{"formula": "wurtzite GaN", "case": "K incorporated on the Ga sublattice (K_Ga), charge 0, spin 1, about Cs symmetry, nucleus: N with 3 Ga at 1.94 to 1.96 Å and 1 K at 2.35 Å, with the most spin, mean of 2 alike", "xc": "HSE06", "isotropic ¹⁴N hyperfine coupling a [MHz]": 15.6, "axial ¹⁴N hyperfine coupling b (A∥ = a + 2b) [MHz]": 19.7, "quadrupole coupling eQVzz/h of ¹⁴N [MHz]": 4.06, "field-gradient asymmetry η": 0.04, "net spin on the atom (in its Voronoi cell) [electrons]": 0.834, "net s spin on the atom (in its PAW sphere) [electrons]": 0.022}
{"formula": "2H-AlN", "case": "B–Zr complex (B_Al–Zr_Al), charge 0, spin 1/2, about C1 symmetry, nucleus: N with 3 Al at 1.86 to 1.87 Å and 1 Zr at 2.11 Å, 2.11 Å from the atom with the most spin", "xc": "DD-PBE0 on HSE06 geometries", "isotropic ¹⁴N hyperfine coupling a [MHz]": -1.47, "axial ¹⁴N hyperfine coupling b (A∥ = a + 2b) [MHz]": 1.70, "quadrupole coupling eQVzz/h of ¹⁴N [MHz]": -0.67, "net spin on the atom (in its Voronoi cell) [electrons]": 0.043}
{"formula": "h-BN", "sg": "P63/mmc", "case": "Si on B's site next to a vacancy of N, at the measured lattice, charge +1, spin 1/2, about C2 symmetry, nucleus: N with 2 B at 1.44 to 1.47 Å and 1 Si at 1.71 Å, 2.83 Å from the atom with the most spin, mean of 2 alike", "xc": "DD-PBE0 on HSE06 geometries", "isotropic ¹⁴N hyperfine coupling a [MHz]": 5.90, "axial ¹⁴N hyperfine coupling b (A∥ = a + 2b) [MHz]": 1.51, "quadrupole coupling eQVzz/h of ¹⁴N [MHz]": 0.64, "net spin on the atom (in its Voronoi cell) [electrons]": 0.023}